First-principles data

Formula & System & Functional & Remark & Quadrupole coupling C_Q of ¹⁷O [MHz] & Field-gradient asymmetry η \\
\hline
amorphous In-Ga-Zn oxide (In:Ga:Zn = 1:4:1) & O atom (bonded to 1 In and 2 Ga; 3.50 Å from the defect) at an O vacancy (charge +2; the missing O was bonded to 1 Ga and 2 Zn; nearest metals Ga at 2.2 Å, Zn at 2.4 Å, Zn at 2.6 Å, Ga at 3.2 Å and Ga at 3.5 Å) & r2SCAN & such values missed their lab check; a learned potential made the glass; includes a lasting rearrangement of the glass & 5.09 & 0.24 \\
amorphous mixed oxide of indium, gallium and zinc in the atomic proportions 1:1:2 & O atom (bonded to 1 In, 1 Ga and 1 Zn; 3.53 Å from the defect) at an O vacancy (charge +2; the missing O was bonded to 4 In; nearest metals In at 2.3 Å, In at 2.4 Å, In at 2.4 Å, Zn at 2.8 Å and In at 3.3 Å) & r2SCAN & such values missed their lab check; a learned potential made the glass; includes a lasting rearrangement of the glass & 4.48 & 0.59 \\